Simulation summary

a single water molecule incorporated molecularly or as two hydroxyl groups in amorphous InGaZnO$_{4}$ with a low density of 5.24 g cm⁻³ (at a site beside a void where it rests at charge 0 as two hydroxyls, with O bonded to Zn at 2.04 Å, In at 2.21 Å, Zn at 2.27 Å, and O bonded to Zn at 1.98 Å, In at 2.15 Å) was studied in DD-PBE0 (remark: a learned potential made the glass; not checked against measurements, and a related check on crystals missed; one site in one model), where its dissociation energy ΔE$_{diss}$ (intact molecule → two hydroxyls) equals -0.52 eV.